[LDA] an SnS-type monolayer of SiGeTe2 (Si and Te above, Ge and Te below), relaxed from a polar start (remark: not checked against measurements; the polarization's branch is taken from another method; another form is lower than the polar one): 2D in-plane polarization Pin = 324 pC/m, mean effective charge of a metal cation over its polar off-centre shift = 8.3 e
[r²SCAN] an SnS-type monolayer of SiSe, relaxed from a polar start (remark: not checked against measurements; the polarization's branch is taken from another method; another form is lower than the polar one): 2D in-plane polarization Pin = 602 pC/m, mean effective charge of a metal cation over its polar off-centre shift = 4.1 e
[HSE06 on r2SCAN+rVV10 geometries] an SnS-type monolayer of SnSiS2 (Si and S above, Sn and S below), relaxed from a polar start (remark: not checked against measurements; another form is lower than the polar one): 2D in-plane polarization Pin = 535 pC/m, electrostatic potential jump across the slab, top minus bottom vacuum = -1.165 V, mean effective charge of a metal cation over its polar off-centre shift = 3.9 e